DFT results

Sc2GeTe4 (space group I-4m2), (100) surface, 8.7 Å film; DFT (PBEsol); IP: 4.7 eV
Ir1 Rh4, (110) film, film thickness ~8 Å, {210}-oriented with respect to the parent cubic axes, Pt in place of the outermost Rh; DFT (LDA); WF: 5.4 eV
F6 Fr1 Ru1 (space group R3̄m); r2SCAN+D3(BJ) (remark: doubtful); CBM effective mass: 5.41 m₀
Co8 Mo1 Ni1 Ta2 (space group P3m1), neutral Co vacancy (next to 6 Co, 2 Mo, 1 Ni and 3 Ta), supercell of 36 atoms; HSE03; largest atomic spin magnetic moment: 2.040 μB
Ca2 Pd2 Si1 (space group Fdd2), neutral antisite Pd on the Ca sublattice, supercell of 30 atoms; DFT (PBEsol); mean density of states in a window of roughly ±0.4 eV centred on EF: 0.365 states/eV per atom
(100)-oriented Ag2 Ni1 Zn5 surface (space group I4/mmm), film 10.0 angstroms in thickness; GAM; WF: 4.2 eV
(010)-oriented Au1 Pd5 surface (space group C2/m), film 16.6 angstroms in thickness; DFT (PBEsol) (remark: doubtful); mean density of states in a window of roughly ±0.2 eV centred on EF: 1.941 states/eV per atom
Ba1 F5 Ti1 (space group C2/c), neutral H at an interstitial site, 42-atom host supercell, chemical potentials taken from the elemental phases; DFT (r2SCAN); formation energy: 1.1 eV